DFT results

| Formula | Symmetry | Theory | Remark | Highest Γ-point phonon frequency [cm-1] |
|---|---|---|---|---|
| monoclinic NbC<sub>2</sub>O<sub>4</sub> | Cm, monoclinic | r2SCAN+rVV10 | without LO-TO splitting | 1833 |
| tetragonal sodium mercury oxide (Na<sub>2</sub>HgO<sub>2</sub>) | I4/mmm, tetragonal | r2SCAN meta-GGA | without LO-TO splitting | 632 |
| cubic Sr<sub>3</sub>B<sub>2</sub>N<sub>4</sub> | Pm-3m, cubic | r2SCAN meta-GGA | without LO-TO splitting | 1747 |
| hexagonal thallium lead lanthanum chloride (TlPbLaCl<sub>6</sub>) | P-6, hexagonal | r2SCAN+rVV10 | without LO-TO splitting | 253 |